Computed values

We ran rev-vdW-DF2//r2SCAN+rVV10 on XeF2 adsorbed on Si(100)-(2×1), with one H on each dimer atom (coverage 0.85 per nm², reacted: split into Xe (unbound) and 2 × F (on Si), 2 Xe-F bonds opened) (remark: not checked against measurements; other products may be lower) and found that its reactive adsorption energy from the gas (negative if exothermic) is -6.13 eV.